Computed values

Nb3Te2 (I4/mmm) was studied in r²SCAN, where its formation energy from the elements equals -0.41 eV per atom.
CdP4 (P21/c) was studied in r2SCAN+rVV10, where its formation energy from the elements equals -0.14 eV per atom.
Measurements on ZnTiO3 (R-3) find a formation enthalpy of -309.1 kcal/mol, or -2.681 eV/atom (298 K). LiNbO3-type zinc metatitanate was studied in HSEsol, where its formation energy from the elements equals -2.59 eV per atom.
Li3W4O4(PO4)5 (Cc) was studied in r2SCAN+U, where its formation energy from the elements equals -2.37 eV per atom.